compound	symmetry	case	functional	remark	phonon thermal conductivity in the a direction inside one 100 nm grain [W/(m·K)]	lattice thermal conductivity κ$_L$ of an individual 100 nm crystallite along the b axis [W/(m·K)]	lattice thermal conductivity along the c axis within a single 100 nm grain [W/(m·K)]
MnZnGeO$_4$	Pnma	300 K	r2SCAN+U	-	1.5	2.9	3.0
Cu2Al2Te3S	C2	at 300 K	r2SCAN+rVV10	-	3.1	3.2	3.2
hexagonal perovskite NiRbCl$_3$	-	300 K	r2SCAN+U	-	0.39	0.39	3.0
Na$_3$BN$_2$	P2$_1$/c	300 K	r²SCAN	-	2.3	2.0	2.3
scheelite-type ZnCaF$_4$	-	300 K	r²SCAN	-	2.2	2.2	1.6
cobalt gallium sulfide CoGa$_2$S$_4$	I-4	300 K	r²SCAN	-	6.6	6.6	8.3
Al$_2$SeS$_2$	I4$_1$md	600 K	r2SCAN+rVV10	-	1.6	1.6	1.5
zinc nickel cobalt fluoride ZnNiCoF$_6$	P-31c	300 K	r2SCAN+U	-	5.5	5.5	5.1
gallium oxide GaO	Imm2	300 K	r²SCAN	-	23	12	17
Ca5Sb3F	I4/mcm	at 600 K	r2SCAN+rVV10	-	0.64	0.64	0.71
Na2NpPuN4	P2/m	at 600 K	r²SCAN	-	1.4	3.5	3.0
gallium tantalum oxide GaTaO$_4$	Pnc2	300 K	r²SCAN	-	5.1	4.8	3.4
InMg$_2$SbN$_4$	Pmn2$_1$	300 K	r²SCAN	-	22	8.8	14
PtGeSe$_4$	C2/m	600 K	r2SCAN+rVV10	-	0.73	7.4	6.9
HfBa$_2$Te$_2$S$_2$	I4/mmm	600 K	r2SCAN+rVV10	-	1.5	1.5	0.54
BaLa$_2$Te$_5$O$_{14}$	C2/c	300 K	r²SCAN	-	0.77	0.84	1.1
CaFeGaO4	Cmcm	at 300 K	r2SCAN+U	-	9.1	7.0	20
Lu$_2$GeO$_5$	C2/c	600 K	r²SCAN	-	1.5	1.4	1.3
alpha-GaO(OH)	Pnma	at 600 K	r²SCAN	-	3.3	6.7	3.5
tavorite LiFePO$_5$H	-	300 K	r2SCAN+U	-	4.2	4.8	4.1
HgAs$_2$O$_6$	P-31m	300 K	r²SCAN	-	9.1	9.1	2.6
MnTeSe4	C2/m	at 300 K	r2SCAN+rVV10	metallic, and in good metals electrons carry most of the heat; the lattice part leaves out scattering by electrons, so may be too high	1.5	5.9	4.5
platinum selenide PtSe$_2$	R-3m	300 K	r2SCAN+rVV10	-	30	30	0.89
BiFe2InO6	R3	at 600 K	r2SCAN+U	-	2.0	2.0	1.7